crystal & space group & case & measured & theory & remark & result \\
\hline
Pt/Co2/Pt2/Ag2 & - & - & - & PBEsol & - & strain energy per unit area of the magnetic layer and its cap 1.74 J/m² \\
rutile (TiO2) & - & - & formation enthalpy = -218 kcal/mol (rutile) & HSE06 & - & formation energy -3.2 eV atom⁻¹ \\
MoSe2 grown at 1100 °C (anion share 0.4) with Sb at a doping level of 10^15.8 cm⁻³ & - & - & - & VASP (PBEsol) & in holes, at the solubility limit & log₁₀ of the upper limit on doping in cm⁻³ 18.40 \\
HfGeO4 & I4_1/amd & - & - & r²SCAN & - & formation energy -2.8 eV atom⁻¹ \\
400 °C-annealed GaSb with a GaAs content of 5% and zinc doping of 10^20.3 cm⁻³ (growth conditions: 500 °C, anion share 0.6, 10^−1 bar hydrogen) & - & - & - & HSE (33% exact exchange) with PBEsol spin-orbit shift & - & thermal ionisation energy of the acceptor 0.0113 eV \\
YCa2NaO4 & I4/mmm & - & - & r²SCAN & - & density 3.92 g/cc; cohesive energy per atom 5.72 eV atom⁻¹ \\
InKClF3 & Cmcm & - & - & r2SCAN+rVV10 & - & energy separation between the highest and second-highest valence bands at the VBM k-point 0.01 eV; smallest vertical gap to the next band up among states near the conduction band edge 1.51 eV; closest approach in energy of the top valence band to the next lower band around the VBM 0.00 eV; energy separation between the CBM and the opposite-spin conduction band edge 0.00 eV; absolute VBM offset between spin channels 0.00 eV \\
monazite-type BiPO4 & P2_1/c & - & - & r2SCAN+rVV10 & - & net magnetization 0.0 μB/atom \\
silicon doped with 10^20.3 gallium atoms/cm³ and 10^19.2 carbon atoms/cm³ at a growth temperature of 850 °C & - & - & - & VASP (PBEsol with hybrid band edges) & - & log10 of the hole concentration in cm⁻³ 20.29; thermal ionisation energy of the acceptor 0.0431 eV; supersaturation Δμ 1.15 eV \\
4H-SiC crystal grown at 2200 °C (anion share 1) with Al incorporated at 10^19.35 cm⁻³ & - & - & - & our DFT code (r2SCAN) & - & log10 of the hole concentration in cm⁻³ 18.59; log10 of the compensating charge concentration in cm⁻³ 14.13; supersaturation Δμ -1.23 eV \\
BeScSi & I4_1md & - & - & r²SCAN & - & net magnetization 0.0 μB/atom \\
BaIn2Te4 & Cccm & (010) surface & - & r2SCAN+rVV10 & - & specific surface energy 0.4 J/m² \\